crystal, symmetry, theory, first-shell ⟨d⟩ at the As site [angstrom]
Mn2CAs2O2, C2/m, rev-vdW-DF2, 1.746
AsO2, C2/c, DFT (PBEsol), 1.898
Hf3As4, C2/m, DFT (r2SCAN), 2.692
AgCuC8As6, Cm, r2SCAN+D3(BJ), 1.900
Al3GaInY2As7, Cm, DFT (r2SCAN), 2.537